Calculated properties

- a stack of HfO2/nitrided SiO2 on Si(001), interface 4, the lower (001) face of Si against SiO2: HISS (remark: one small model of the interface; the same calculation in HSE06 missed its lab check) VBO, Si relative to a-SiO$_2$, E$_v$(Si) − E$_v$(a-SiO$_2$) 4.46 eV, CBO, CBM of a-SiO$_2$ minus CBM of Si 2.67 eV